{"formula": "CsH2PO4", "sg": "P2_1/m", "xc": "DFT-PBE", "average electron effective mass [m_e]": 0.48}
{"formula": "MoCo2", "sg": "Fd-3m", "xc": "DFT-PBE", "magnetization M [μB per atom]": 0.66}
{"formula": "ScGaAs2O8", "sg": "P-4", "xc": "hybrid DFT (HSE06)", "calculated energy band gap [eV]": 5.77}
{"formula": "Sn2GeTe3", "sg": "P-3m1", "case": "-2% biaxial strain in the (11-20) plane", "xc": "DFT (r2SCAN)", "calculated energy band gap [eV]": 0.00}
{"formula": "Cu2InGaO4", "sg": "P-3m1", "case": "+2.4% biaxial strain in the (0001) plane, other dimensions held", "xc": "PBE+D4", "calculated smallest valence-to-conduction band gap at the same k-point [eV]": 0.783}
{"formula": "MoAg", "sg": "Cmmm", "case": "+1.2% biaxial strain in the (010) plane", "xc": "DFT-PBEsol", "remark": "doubtful", "longest Ag–neighbour distance in the first coordination sphere [Å]": 2.952}
{"formula": "GeSi2", "sg": "P-3m1", "case": "-3.6% biaxial strain in the (0001) plane, other dimensions held", "xc": "DFT (r2SCAN)", "strain-induced change in total energy [meV atom⁻¹]": 42.47, "mean in-plane stress (negative in compression) [GPa]": -9.731}
{"formula": "Cu2O", "sg": "Pn-3m", "case": "+4.5% biaxial strain in the (001) plane", "xc": "PBE+D3", "strain-induced change in total energy [meV atom⁻¹]": 4.518, "mean in-plane stress (negative in compression) [GPa]": 1.396}